Ni (space group No. 225), ferromagnetic by RPBE => bulk modulus from uniform scaling of the cell at fixed fractional coordinates 175 GPa
V2N (space group No. 162) by DFT-r2SCAN => bulk modulus from uniform scaling of the cell at fixed fractional coordinates 287 GPa
Ti5Si3 (space group No. 193) by DFT-r2SCAN => bulk modulus from uniform scaling of the cell at fixed fractional coordinates 154 GPa
Ni3Al (space group No. 221) by DFT-r2SCAN (remark: run without spin, though r2SCAN would give the crystal moments) => bulk modulus from uniform scaling of the cell at fixed fractional coordinates 203 GPa
RhAl (space group No. 221) by DFT-r2SCAN => bulk modulus from uniform scaling of the cell at fixed fractional coordinates 214 GPa
TaSi2 (space group No. 180) by DFT-r2SCAN => bulk modulus from uniform scaling of the cell at fixed fractional coordinates 198 GPa
amorphous-phase W64B20N16, without spin by DFT-r2SCAN (remark: not checked against measurements; a learned potential made the glass; rough, from one cell) => bulk modulus 290 GPa
amorphous-phase Ru50Ta50, without spin by DFT-r2SCAN (remark: not checked against measurements; a learned potential made the glass; rough, from one cell) => bulk modulus 250 GPa
amorphous-phase W36Si14N50, without spin by DFT-r2SCAN (remark: not checked against measurements; a learned potential made the glass; rough, from one cell) => bulk modulus 210 GPa
HfC (space group No. 225) by DFT-r2SCAN => bulk modulus from uniform scaling of the cell at fixed fractional coordinates 252 GPa
Pd (space group Fm-3m) by DFT-r2SCAN (remark: run without spin, though r2SCAN would give the crystal moments) => bulk modulus from uniform scaling of the cell at fixed fractional coordinates 184 GPa
amorphous Ti35Al15N50, without spin by DFT-r2SCAN (remark: not checked against measurements; a learned potential made the glass; rough, from one cell) => bulk modulus 170 GPa